Computed values

| compound | system | theory | remark | core-level Sn 3d5/2 binding-energy shift (relative to Sn bonded to 4 N in gaseous Sn(NMe2)4) [eV] | initial-state part of the Sn 3d5/2 shift (relative to Sn bonded to 4 N in gaseous Sn(NMe2)4) [eV] | final-state (screening) part of the Sn 3d5/2 shift (relative to Sn bonded to 4 N in gaseous Sn(NMe2)4) [eV] |
|---|---|---|---|---|---|---|
| amorphous SiO2 with 4.1 OH per nm² | Sn atom (in C4H12N2Sn; bonded to 2 N, and to 2 O of the surface) of the adsorbed product of the step O-H* + O-Sn(NMe2)3* → (O)2Sn(NMe2)2* + HNMe2 (earlier: Sn(NMe2)4 binds at O-H and loses NMe2 as HNMe2), coverage 0.69 per nm² | r²SCAN ΔSCF on r²SCAN+rVV10 geometries | not checked against measurements; one small patch, and a learned potential made the glass; the surface is metastable, as it has a lower form; the product may have lower forms | 1.76 | 2.12 | -0.36 |